DFT results

crystal & system & method & remark & z − z(top heavy atom of the adsorbate-free surface) [angstrom] \\
\hline
hydroxylated α-cristobalite SiO$_{2}$(101) (single silanols, 4.9 OH/nm²) & F atom (in ClF2; bonded to Cl; F-Cl 1.64 Å) of reacted ClF3 (split into ClF2HO (with OH from the slab, with no bond to the surface) and F (on Si)), θ = 0.61 nm⁻² & r2SCAN+rVV10 & other products may be lower & 3.6 \\
Mo(110) surface with a 1/2 ML (2×1) oxygen overlayer in threefold sites & O atom (bonded to C, and to 2 Mo of the surface; O-C 1.19 Å, O-surface Mo 2.36 to 2.58 Å) of intact adsorbed W(CO)6, θ = 0.89 nm⁻² & r2SCAN+rVV10 & at best metastable, as a reacted form is lower & 1.0 \\
clean TiN(100) slab & N atom (bonded to 2 C and Zr, and to Ti of the surface; N-C 1.46 to 1.47 Å, N-Zr 2.33 Å, N-surface Ti 2.26 Å; one of 2 alike) of intact adsorbed ZrCp(NMe2)3, θ = 0.86 nm⁻² & r2SCAN+rVV10 & - & 2.3 \\
OH/H-terminated GaAs(110) (one OH on each top-layer Ga, one H on each top-layer As) & Cl atom (in Cl3Hf; bonded to Hf; Cl-Hf 2.36 Å) of the adsorbed product of the step O-H* + HfCl4 → O-HfCl3* + HCl, θ = 0.74 nm⁻² & r2SCAN+rVV10 & the surface is metastable, as it has a lower form; the product may have lower forms & 3.1 \\
adsorbate-free Ir(111) & O atom (in C4MoO4; bonded to C; O-C 1.14 Å; one of 2 alike) of reacted Mo(CO)6 (split into C4MoO4 (on Ir) and 2 × CO (on Ir)), θ = 0.98 nm⁻² & r2SCAN+rVV10 & other products may be lower & 3.6 \\
clean RuAl(110) slab & N atom (bonded to 2 C and Zr; N-C 1.45 Å, N-Zr 2.12 Å) of intact adsorbed Zr(NMe2)4, θ = 1.00 nm⁻² & r2SCAN+rVV10 & - & 4.9 \\
Si(100)-(2×1), with one Cl on each dimer atom & N atom (in C2H6N; bonded to 2 C, and to Si of the surface; N-C 1.48 to 1.49 Å, N-surface Si 1.82 Å) of reacted Sn(NMe2)4 (split into C4H12Cl2N2Sn (with Cl2 from the slab, with no bond to the surface) and 2 × C2H6N (on Si)), coverage 0.85 per nm² & r2SCAN+rVV10 & other products may be lower & -0.1 \\
a-Si$_{3}$N$_{4}$ with 4.3 NH$_{2}$ sites and 4.3 NH sites per nm² of surface & C atom (in C4F5; bonded to 2 C and F; C-C 1.35 to 1.43 Å, C-F 1.36 Å) of reacted hexafluorobutadiene (split into C4F5 (on N) and F (on Si)), θ = 0.86 nm⁻² & r2SCAN+rVV10 & one small patch, and a learned potential made the glass; the surface is metastable, as it has a lower form; other products may be lower & 1.6 \\
amorphous Al2O3 with 7.2 OH per nm² & Cl atom (bonded to Ge; Cl-Ge 2.13 Å; one of 3 alike) of intact adsorbed GeCl4, coverage 0.90 per nm² & r2SCAN+rVV10 & one small patch, and a learned potential made the glass; the surface is metastable, as it has a lower form; a bond of the surface opens & 2.5 \\
bare Cu(111) & F atom (bonded to I, and to Cu of the surface; F-I 2.01 Å, F-surface Cu 2.27 Å; one of 2 alike) of intact adsorbed IF5, coverage 1.14 per nm² & r2SCAN+rVV10 & partly dissociated, with a bond stretched by over 18% & 2.3 \\
hydroxylated m-ZrO$_{2}$(-111) at a bridging OH coverage of 4.5 nm⁻² & Zr atom (in C9H17N2O3Zr; bonded to 2 N and 3 C, and to 2 O of the surface) of the adsorbed product of the step O-Zr(C5H5)(NMe2)2* + O3 → O-Zr(NMe2)2(C5H5O3)* (earlier: ZrCp(NMe2)3 binds at O-H and loses NMe2 as HNMe2), θ = 0.75 nm⁻² & r2SCAN+rVV10 & the product may have lower forms & 1.2 \\
amorphous HfO$_{2}$ surface at a coverage of 6.7 OH per nm² & Xe atom (no bond to the surface) of reacted XeF2 (split into Xe (with no bond to the surface) and 2 × F (on Hf)), θ = 0.84 nm⁻² & r2SCAN+rVV10 & one small patch, and a learned potential made the glass; other products may be lower & 0.2 \\
adsorbate-free Ru(0001) & F atom (bonded to W; F-W 1.88 Å) of intact adsorbed WF6, θ = 0.99 nm⁻² & r2SCAN+rVV10 & - & 4.0 \\
hydroxylated anatase TiO2(001), with 4.7 terminal OH per nm² & N atom (in C11H24HfN3; bonded to 2 C and Hf; N-C 1.45 Å, N-Hf 2.08 Å) of reacted HfCp(NMe2)3 (turned into C11H24HfN3 (with H from the slab, on O)), coverage 0.78 per nm² & r2SCAN+rVV10 & the real surface's full reconstruction is left out; other products may be lower & 4.3 \\
clean cubic TaN(100) in a distorted geometry & Cl atom (bonded to Ta of the surface; Cl-surface Ta 2.35 Å) of reacted Cl2 (split into 2 × Cl (on Ta)), θ = 0.65 nm⁻² & r2SCAN+rVV10 & the thin slab distorts; the surface is metastable, as it has a lower form; other products may be lower & 2.1 \\
clean (010) face of orthorhombic NiSi (Pnma, shortest axis b) & Cl atom (bonded to Ta, and to Ni of the surface; Cl-Ta 2.39 Å, Cl-surface Ni 2.26 Å) of intact adsorbed TaCl5, θ = 0.89 nm⁻² & r2SCAN+rVV10 & the thin slab distorts; the surface is metastable, as it has a lower form; at best metastable, as a reacted form is lower & 2.6 \\